Calculated properties

Q: What does DFT-r2SCAN give for YMgCu4 (Cmmm)?
A: The total magnetic moment per atom is 0.00 μB/atom.

Q: What does DFT-r2SCAN give for orthorhombic NaSrP (Pnma)?
A: The total magnetic moment per atom is 0.00 μB/atom.

Q: What does r2SCAN+U give for monoclinic NiFe2SiO6 (P2_1/c) (remark: the magnetic order is undecided)?
A: The total magnetic moment per atom is 0.20 μB/atom.

Q: What does DFT-r2SCAN give for monoclinic Hf3In2Ga (P2_1)?
A: The total magnetic moment per atom is 0.00 μB/atom.

Task: estimate the DFT-r2SCAN result for rhombohedral Co3Ni3Cu (R-3m) (remark: the magnetic order is undecided).
Answer: total magnetic moment per atom 0.00 μB/atom

Q: What does DFT-r2SCAN give for MgPd3Au (C2/c)?
A: The total magnetic moment per atom is 0.00 μB/atom.

Task: estimate the DFT-r2SCAN result for tetragonal LaYMgO4 (P4_122).
Answer: total magnetic moment per atom 0.00 μB/atom

Task: estimate the DFT-r2SCAN result for triclinic Li11Nb12O36 (P1) (remark: the magnetic order is undecided).
Answer: total magnetic moment per atom 0.02 μB/atom

Q: What does DFT-r2SCAN give for LuAl3O6 (P212121)?
A: The total magnetic moment per atom is 0.00 μB/atom.

Q: What does DFT-r2SCAN give for orthorhombic VNiSb (Pnma)?
A: The total magnetic moment per atom is 0.00 μB/atom.

Task: estimate the DFT-r2SCAN result for tetragonal V2SF4 (P4/nmm).
Answer: total magnetic moment per atom 0.00 μB/atom

Q: What does r2SCAN+rVV10 give for BaIn2Sn2As2 (R-3m)?
A: The total magnetic moment per atom is 0.00 μB/atom.

Task: estimate the DFT-r2SCAN result for tetragonal Zr10MoBi5 (I422).
Answer: total magnetic moment per atom 0.00 μB/atom

Task: estimate the r2SCAN+rVV10 result for Pb3TiO5 (P21).
Answer: total magnetic moment per atom 0.00 μB/atom

Q: What does DFT-r2SCAN give for monoclinic Ba2NiRuTe6 (P2_1/m)?
A: The total magnetic moment per atom is 0.00 μB/atom.

Task: estimate the r2SCAN+rVV10 result for monoclinic Zn3AlCrN4 (P2_1/c).
Answer: total magnetic moment per atom 0.00 μB/atom